{"compound": "Ge", "system": "complex of a vacancy and fluorine at an interstitial site (V_Ge–F_i), at the measured lattice, charge -1, spin 1, about Cs symmetry, nucleus: Ge with 4 Ge at 2.45 to 2.48 Å, 6.68 Å from the atom with the most spin, mean of 2 alike", "method": "DD-PBE0 on HSE06 geometries", "remark": "the ground state is unsure; probably depends on the cell's size; the isotropic part lacks core polarization", "⁷³Ge isotropic HF parameter a [MHz]": -7.02, "⁷³Ge axial hyperfine parameter b (defined by A∥ = a + 2b) [MHz]": -0.48}